DFT results

| crystal | case | functional | remark | Sn–Ge bond-stretching force constant (4 nearest Ge neighbours) [eV/Å²] |
|---|---|---|---|---|
| diamond-cubic Ge | substitutional Sn, neutral | DFT (PBEsol) | the host's gap nearly or wholly closes in this functional | 7.1 |